* amorphous InGaZnO4 with 6.9 OH per nm², reaction BuSH → SBu* + H* (by S-H scission; BuSH = butanethiol), 1.16 nm² cell: HSE06-D3(BJ)//r²SCAN+rVV10 (remark: r2SCAN+rVV10 missed its lab check on barriers; a lower path may exist; one patch of a glass that a learned potential made; the slab has a lower form) activation energy from the adsorbed state 0.56 eV, transition-state level, with the zero of energy at the separated reactants -0.42 eV
* gaseous RhHCl2⁺, quartet, rearranged, cation of: dichlorohydridorhodium: ωB97X-D3(BJ) lowest Hirshfeld spin population (N<sub>α</sub> − N<sub>β</sub>) on one Cl atom 0.06, highest Hirshfeld spin population among the chlorine atoms 0.51
* adsorbed AlF(N(CH<sub>3</sub>)<sub>2</sub>)2 on the aluminum-terminated (110) surface of Al<sub>3</sub>Ta: rev-vdW-DF2 change in zero-point energy upon adsorption 0.04 eV, work function change upon adsorption at one adsorbate per 1.4 nm² -0.73 eV, top harmonic vibrational frequency of the adsorbed species 3030 cm-1
* bare TiN(100), reaction Ru(dmbd)(CO)3 → Ru(dmbd)(CO)2* + CO* (Ru(dmbd)(CO)3 = tricarbonyl(2,3-dimethylbutadiene)ruthenium) at a full inhibitor layer of acetylacetone (enol) (bound by Hacac → C5H7O2* + ½ H2; 3.4 per nm²), less one molecule per cell,, 1.78 nm² cell: r²SCAN+rVV10 Bader atomic charge of the Ti atom taking part in the reaction, at the transition state 1.90 e, Bader atomic charge of the N atom taking part in the reaction, at the transition state -1.69 e, Bader atomic charge of the Ru atom taking part in the reaction, at the transition state 0.75 e, Bader atomic charge of the C atom taking part in the reaction, at the transition state 0.81 e
* GaF3(01-12) at its sixfold site, reaction GaCl* + F* + HCl(g) → GaCl2* + HF(g) at a top Ga atom (originally bonded to 6 F), 2.01 nm² cell: HSE06-D3(BJ)//r²SCAN+rVV10 (remark: not checked against measurements; a state may be metastable) ligand uptake energy (negative = exothermic) 0.13 eV
* α-GaN, vacancy–F defect pair (V<sub>Ga</sub>–F<sub>N</sub>), charge +1, spin 1, about Cs symmetry, nucleus: F with 3 Ga at 2.08 to 2.11 Å, part of the defect, 3.6 Å from the atom with the most spin: r²SCAN on HSE06 geometries (remark: the ground state is unsure) Voronoi atomic spin population ρ 0.000 electrons
* otherwise clean Ge(001)-2×1, with one B atom as the first atom's partner in its dimer, reaction Cl* + H* → HCl(g) (recombinative desorption) at neighbouring atoms of two dimers in one row (Ge-Cl and Ge-H), 2.56 nm² cell: rev-vdW-DF2//r²SCAN+rVV10 (remark: r2SCAN+rVV10 missed its lab check on barriers) activation energy 1.39 eV, E<sub>b</sub>,rev referenced to the adsorbed products 0.17 eV, overall activation energy, largest rise from any state to a later one, with desorption included 1.42 eV
* Mo(110) (clean surface), reaction MoCl5 → MoCl4* + Cl* at a full inhibitor layer of imidazole (bound by imidazole → C3H3N2* + ½ H2; 5.9 per nm²), 1.54 nm² cell: optB88-vdW//r²SCAN+rVV10 (remark: not checked against measurements; the adsorbed precursor is ionized, so this holds only at about one per cell) activation energy from the adsorbed state 1.96 eV
* 4H-SiC (P6<sub>3</sub>mc), Mo dopant on a Si site (Mo<sub>Si</sub>), on the 2a site with 4 C neighbours at a mean 1.88 Å, with the pure elements as reservoirs: r²SCAN with HSE06 band edges (remark: not checked against measurements) midgap formation energy 3.82 eV, most stable charge state with the Fermi level at midgap 0.00 e
* clean ZrN(100), etch step *NH + HBr(g) → Br (on 1 Zr) + *NH-H (HBr splitting its H-Br bond; once the site has reacted with 1 HBr), 1.36 nm² cell: r²SCAN+rVV10 (remark: not checked against measurements; a barrierless path may exist) activation barrier relative to the adsorbed state 0.48 eV, relative energy of the transition state, with the separated reactants as zero -0.36 eV, transition-state energy relative to the final state, E<sub>TS</sub> − E<sub>FS</sub> 2.03 eV
* Mo(NH2)(CO)3 adsorbed on Mo/N-terminated β-Mo2N(001): rev-vdW-DF2 d<sub>min</sub>(Mo–N), adsorbate Mo to surface N 2.26 angstrom, shortest bond between an Mo atom of the adsorbate and an Mo atom of the surface 2.67 angstrom, d<sub>min</sub>(C–Mo), adsorbate C to surface Mo 2.17 angstrom, d<sub>min</sub>(O–Mo), adsorbate O to surface Mo 2.21 angstrom, d<sub>min</sub>(N–Mo), adsorbate N to surface Mo 2.19 angstrom, maximum Mo–C bond distance in the adsorbate 2.08 angstrom
* a-SiO<sub>2</sub> slab with 4.1 surface OH per nm², reaction Ru(tmm)(CO)3 → Ru(tmm)(CO)2* + CO (Ru(tmm)(CO)3 = tricarbonyl(trimethylenemethane)ruthenium) at a full inhibitor layer of tris(dimethylamino)(methyl)silane (bound by SiMe(NMe2)3 + H* → SiC5H15N2* + C2H7N; 1.4 per nm²), 1.45 nm² cell, gas at 10 Pa: transition-state theory on optB88-vdW//r²SCAN+rVV10 (remark: not checked against measurements; one patch of a glass that a learned potential made; the slab has a lower form; with estimated vibrations) k<sub>B</sub> T² d ln k/dT for the reaction from the adsorbed state at 250 °C 1.78 eV, base-10 logarithm of the unimolecular rate constant from the adsorbed state in s⁻¹ at 250 °C -5.2, log k<sub>b</sub> (base 10, backward reaction, s⁻¹) at 250 °C 12.2, log10 of the reactive uptake coefficient at 250 °C -15.7
* adsorbed CH<sub>3</sub>I on bare Cu(111), coverage 1.14 per nm², intact: r²SCAN+rVV10 (remark: this method missed its lab check) adsorption energy (negative if bound) -0.74 eV
* α-Al<sub>2</sub>O<sub>3</sub> (R-3c), Ir interstitial (Ir<sub>i</sub>), net spin 0 μB at charge -1 and 1 μB at charge -2: HSE06 (remark: the same atoms are lower as another defect; such values missed their lab check) lattice relaxation energy in charge state -1, starting from the relaxed structure of charge state -2 2.73 eV
* the gas-phase dissociation InHBr2 → InHBr + Br: B2GP-PLYP-D3(BJ)//ωB97X-D3(BJ) (remark: not checked against measurements) dissociation energy at 0 K 3.38 eV
* otherwise H-covered Si(001)-2×1 at ε∥ = −3.0%, reaction Cl* + H* → HCl(g) (recombinative desorption) at the two atoms of one dimer (Si-Cl and Si-H), 2.22 nm² cell: RPBE//r²SCAN+rVV10 (remark: r2SCAN+rVV10 missed its lab check on barriers; the saddle may be that of another motion) activation energy 2.48 eV, E<sub>b</sub>,rev referenced to the adsorbed products -0.01 eV, overall activation energy, largest rise from any state to a later one, with desorption included 2.49 eV
* atomic H adsorbed on Ir(111) precovered with 5.8 O per nm², 1.03 nm² cell: optB88-vdW//rev-vdW-DF2 (remark: the same calculation in rev-vdW-DF2 missed its lab check on clean surfaces) ΔE<sub>form</sub>, H<sub>2</sub>(g) reference -0.46 eV, E<sub>ads</sub> − E<sub>ads</sub>(clean surface), positive if weaker 0.01 eV
* β-Si<sub>3</sub>N<sub>4</sub>(0001) at surface densities of 6.0 F nm⁻² and 6.0 NH nm⁻², etch step (*N)2(*NH)SiF + HCl(g) → (*N)2SiClF···*NH2 (HCl adding across the Si-N back bond (to *NH)), 1.50 nm² cell: HSE06-D3(BJ)//r²SCAN+rVV10 with a CCSD(T) cluster correction (remark: not checked against measurements) binding energy of the reactant to the surface (negative if bound) -0.26 eV, product energy minus the sum of the isolated reactant energies 0.95 eV
* the gas-phase dissociation Mo(cod)(CO)⁺ → Mo(cod)⁺ + CO, cod: 1,5-cyclooctadiene: ωB97M-V//ωB97X-D3(BJ) (remark: not checked against measurements; far from the other functionals; a ground state's spin is unsure) dissociation energy D_0 1.72 eV
* perovskite SrHfO<sub>3</sub> supercell of 8 formula units with 2 Hf replaced by Nb and 1 Sr removed, lowest arrangement found, stress-free, space group P1, pseudocubic axes a ≤ b ≤ c: PBEsol (remark: the same calculation in PBEsol on the r2SCAN+rVV10 structure missed its lab check) electronic contribution to the permittivity along a 4.69, optical dielectric constant along the b axis 4.67, clamped-ion dielectric constant in the c direction 4.73
* a-HfO<sub>2</sub> slab with 6.7 surface OH per nm², reaction O-[C4H12NSi]* + Hf(OtBu)4 → O-Hf(OtBu)3* + [C4H12NSi]OtBu (Hf(OtBu)4 = tetrakis(tert-butoxo)hafnium) at a full inhibitor layer of bis(dimethylamino)dimethylsilane (bound by SiMe2(NMe2)2 + H* → SiC4H12N* + C2H7N; 1.7 per nm²), 1.19 nm² cell: rev-vdW-DF2//r²SCAN+rVV10 (remark: not checked against measurements; crowded by its periodic images; from a constrained structure, not a true saddle; one patch of a glass that a learned potential made) activation energy from the adsorbed state 2.58 eV
* SiClF<sub>2</sub>* dissociation to SiClF* + F* over the hexagonal MoSi<sub>2</sub>(10-11) surface with Si termination: optB88-vdW//rev-vdW-DF2 (remark: the same calculation in rev-vdW-DF2 missed its lab check) energy barrier for the surface reaction from the adsorbed initial state 0.08 eV
* surface step CHCH<sub>2</sub>OH* + O* → CCH<sub>2</sub>OH* + OH* on the (0001) face of ruthenium: rev-vdW-DF2 (remark: this method missed its lab check) energy barrier measured from the isolated adsorbed reactants 1.49 eV
* amorphous oxide with a metal composition of In:Ga:Zn = 2:2:1, In atom (bonded to 5 O; 3.03 Å from the defect) at interstitial H (charge -1; as H on metal; nearest metals Zn at 1.6 Å, In at 1.9 Å, In at 3.0 Å, Zn at 3.3 Å and Zn at 3.3 Å): HSE06 on r²SCAN geometries (remark: such values missed their lab check, which had only other elements; a learned potential made the glass; usually not the lowest form at this charge; includes a lasting rearrangement of the glass) C_Q (e²qQ/h) of ¹¹⁵In 337 MHz